First-principles data

According to r2SCAN+U, mullite-type BiMn2O5 has a net magnetic moment μ of 0.00 μB per atom.
According to r2SCAN, Cu2SnS4 [#166] has a net magnetic moment μ of 0.00 μB per atom.
According to r2SCAN, Li3Cu3Ta2Te8 [#160] has a net magnetic moment μ of 0.00 μB per atom.
At the r2SCAN level, TmTa2B6 [#191] (remark: 4f moments left out) shows a net magnetic moment μ of 0.00 μB per atom.
At the r2SCAN level, Pd12P2H5 [#25] shows a net magnetic moment μ of 0.00 μB per atom.
At the r2SCAN+rVV10 level, IrCdBi [F-43m] shows a net magnetic moment μ of 0.00 μB per atom.
At the HSE06 level, HfZrO2S2 [#99] shows a net magnetic moment μ of 0.00 μB per atom.
At the r2SCAN level, TiWO5 [#12] shows a net magnetic moment μ of 0.00 μB per atom.
According to r2SCAN+rVV10, Ac5Sn3O [P63/mcm] has a net magnetic moment μ of 0.00 μB per atom.
According to r2SCAN+rVV10, TlIn2Pb [#123] has a net magnetic moment μ of 0.00 μB per atom.
At the r2SCAN+rVV10 level, Li3Ti4Pt4In3Sn [#160] shows a net magnetic moment μ of 0.00 μB per atom.
At the r2SCAN+rVV10 level, CuGaSb2 [#29] shows a net magnetic moment μ of 0.00 μB per atom.
At the PBEsol level, Li3Pd2Be13 [#187] shows a net magnetic moment μ of 0.00 μB per atom.
According to r2SCAN+U, MnTiSiO5 [#2] has a net magnetic moment μ of 0.00 μB per atom.
According to PBEsol, Au3Cd2In [P-3m1] has a net magnetic moment μ of 0.00 μB per atom.
At the r2SCAN level, W7N [#87] shows a net magnetic moment μ of 0.00 μB per atom.